| Compound | Space group | Case | Method | Remark | Result | measured |
|---|---|---|---|---|---|---|
| Au4CuGaAs | P4/mmm | - | PBEsol | - | D(E) averaged from about 0.2 eV below to about 0.2 eV above EF 0.343 states/eV per atom | - |
| HfTiZnIn | P4mm | - | r2SCAN | - | D(E) averaged from about 0.2 eV below to about 0.2 eV above EF 0.945 states/eV per atom; average Fermi velocity 2.647 10⁵ m/s | - |
| Ga3NAs2 | Imm2 | - | HLE17 | - | D(E) averaged from about 0.2 eV below to about 0.2 eV above EF 0.023 states/eV per atom | - |
| orthorhombic Ag3Al | Cmmm | on the lattice of Zn3Al | optPBE-vdW | - | D(E) averaged from about 0.2 eV below to about 0.2 eV above EF 0.278 states/eV per atom | - |
| orthorhombic AlHf2Si2 | Immm | +0.8% biaxial strain in the (010) plane | LDA | - | D(E) averaged from about 0.2 eV below to about 0.2 eV above EF 0.416 states/eV per atom | - |
| Ti2AlC MAX phase | P63/mmc | - | OFR2 | - | D(E) averaged from about 0.2 eV below to about 0.2 eV above EF 0.343 states/eV per atom | - |
| tetragonal CrN3Sc2 | I4/mmm | - | MN15-L | not the ground state | D(E) averaged from about 0.2 eV below to about 0.2 eV above EF 0.106 states/eV per atom; near-EF spin polarization 99.99 %; maximum atom-resolved spin moment 3.147 Bohr magnetons | - |
| orthorhombic CuRh2Ta | Pmmm | - | PBEsol | - | D(E) averaged from about 0.2 eV below to about 0.2 eV above EF 0.389 states/eV per atom; average Fermi velocity 3.091 10⁵ m/s | - |
| CaCo2Si2 | I4/mmm | on the lattice of CaAg2Si2 | PBEsol | - | D(E) averaged from about 0.2 eV below to about 0.2 eV above EF 0.623 states/eV per atom; near-EF spin polarization 8.86 %; maximum atom-resolved spin moment 0.514 Bohr magnetons; polarization-averaged intraband plasma energy 4.182 eV; Drude plasma frequency for light polarized in the basal plane 4.375 eV; unscreened plasma frequency along c 3.768 eV | - |
| Au2InSnSb2 | R3m | - | PBEsol | - | D(E) averaged from about 0.2 eV below to about 0.2 eV above EF 0.444 states/eV per atom; VRH shear modulus G 7.27 GPa; isotropic Young's modulus in the Voigt–Reuss–Hill (VRH) scheme 21.15 GPa; C11 89.82 GPa; C12 71.44 GPa; C13 77.37 GPa | - |
| rhombohedral PPt4Si | R-3m | - | r2SCAN | - | D(E) averaged from about 0.2 eV below to about 0.2 eV above EF 0.736 states/eV per atom; polarization-averaged intraband plasma energy 5.801 eV; Drude plasma frequency for light polarized in the basal plane 5.786 eV; unscreened plasma frequency along c 5.830 eV; mean ρ0 × λ over crystal directions 8.239 10⁻¹⁶ Ω m²; in-plane ρλ product 8.225 10⁻¹⁶ Ω m² | - |
| orthorhombic B4Nb3 | Immm | - | LDA | - | D(E) averaged from about 0.2 eV below to about 0.2 eV above EF 0.291 states/eV per atom | - |
| hexagonal AlHfTi6 | P-6m2 | - | optB88-vdW | - | D(E) averaged from about 0.2 eV below to about 0.2 eV above EF 0.925 states/eV per atom | - |
| tetragonal Al2NiSrZn | I4mm | - | HSEsol | - | D(E) averaged from about 0.2 eV below to about 0.2 eV above EF 0.469 states/eV per atom; VRH shear modulus G 31.67 GPa; isotropic Young's modulus in the Voigt–Reuss–Hill (VRH) scheme 82.35 GPa; C11 107.1 GPa; C12 34.61 GPa; C13 59.48 GPa | - |
| WPt2Al | P4/mmm | - | LDA | - | D(E) averaged from about 0.2 eV below to about 0.2 eV above EF 0.657 states/eV per atom; average Fermi velocity 4.391 10⁵ m/s | - |
| tetragonal Nb3Ti | P4/mmm | - | HSE06 | - | D(E) averaged from about 0.2 eV below to about 0.2 eV above EF 1.272 states/eV per atom; average Fermi velocity 5.149 10⁵ m/s | - |
| tetragonal Co2Ge2TaTi | P4mm | on the lattice of TiTaV2Ge2 | LDA | - | D(E) averaged from about 0.2 eV below to about 0.2 eV above EF 0.815 states/eV per atom; maximum atom-resolved spin moment 0.002 Bohr magnetons | - |
| cubic Al3Y | Pm-3m | on the lattice of Mg3Y | rev-vdW-DF2 | - | D(E) averaged from about 0.2 eV below to about 0.2 eV above EF 0.552 states/eV per atom | - |
| monoclinic HfSe4Sn | P2/m | - | r2SCAN | - | D(E) averaged from about 0.2 eV below to about 0.2 eV above EF 0.156 states/eV per atom | - |
| Ni3Sb | Pm-3m | - | GW (G0W0@PBEsol) | - | D(E) averaged from about 0.2 eV below to about 0.2 eV above EF 1.023 states/eV per atom; average Fermi velocity 2.382 10⁵ m/s | - |
| Ta5Ge | Cmmm | on the lattice of Ta5Sn | LDA | - | D(E) averaged from about 0.2 eV below to about 0.2 eV above EF 0.789 states/eV per atom | - |
| tetragonal C3Mo4 | I4/mmm | - | PBEsol | - | D(E) averaged from about 0.2 eV below to about 0.2 eV above EF 0.457 states/eV per atom | - |
| orthorhombic CSi7 | Amm2 | +2.25% shear strain between [100] and [001] | r2SCAN | - | D(E) averaged from about 0.2 eV below to about 0.2 eV above EF 0.063 states/eV per atom; strain energy Es 2.369 meV per atom; tangential stress 1.916 GPa | - |
| monoclinic AuO2Pd | C2/m | - | PBEsol | - | D(E) averaged from about 0.2 eV below to about 0.2 eV above EF 0.296 states/eV per atom | - |
| platinum | - | +2.25% biaxial strain in the (111) plane | LDA (VWN) | - | D(E) averaged from about 0.2 eV below to about 0.2 eV above EF 1.764 states/eV per atom; average Fermi velocity 4.242 10⁵ m/s; polarization-averaged intraband plasma energy 8.744 eV; Drude plasma frequency for light polarized in the basal plane 8.394 eV; unscreened plasma frequency along c 9.404 eV; mean ρ0 × λ over crystal directions 3.665 10⁻¹⁶ Ω m² | unstrained Pt (Fm-3m): plasma energy = 6.6 eV (300 K, infrared Drude fit); unstrained Pt (fcc, Fm-3m): plasma energy = 5.15 eV (optical) |
| Pb2CGe | Fmm2 | - | WC | - | D(E) averaged from about 0.2 eV below to about 0.2 eV above EF 0.343 states/eV per atom; average Fermi velocity 7.204 10⁵ m/s | - |
| tetragonal Al2Co3Ga | P4/mmm | - | r2SCAN-L | - | D(E) averaged from about 0.2 eV below to about 0.2 eV above EF 0.532 states/eV per atom | - |
| WC-type tungsten mononitride | - | +2.25% shear strain between [0001] and [1-100] | optB86b-vdW | - | D(E) averaged from about 0.2 eV below to about 0.2 eV above EF 0.517 states/eV per atom; average Fermi velocity 6.983 10⁵ m/s; strain energy Es 1.994 meV per atom; tangential stress 2.860 GPa | - |
| orthorhombic Al3Ca2 | Immm | - | r2SCAN+D3(BJ)-ATM | - | D(E) averaged from about 0.2 eV below to about 0.2 eV above EF 0.537 states/eV per atom; polarization-averaged intraband plasma energy 4.904 eV; mean ρ0 × λ over crystal directions 14.92 10⁻¹⁶ Ω m² | - |
| hexagonal MoNiRu2 | P-6m2 | - | MS1 | - | D(E) averaged from about 0.2 eV below to about 0.2 eV above EF 1.215 states/eV per atom; average Fermi velocity 3.274 10⁵ m/s | - |
| tetragonal La3MgY2 | P4/mmm | +1.5% uniaxial strain along [110] | PBEsol | - | D(E) averaged from about 0.2 eV below to about 0.2 eV above EF 1.408 states/eV per atom; strain energy Es 0.517 meV per atom; σ_uniaxial (tensile > 0) 0.398 GPa | - |
| A15 niobium-three-tin | Pm-3n | +2% uniaxial strain along [111], other dimensions held | rSCAN | - | D(E) averaged from about 0.2 eV below to about 0.2 eV above EF 1.373 states/eV per atom | - |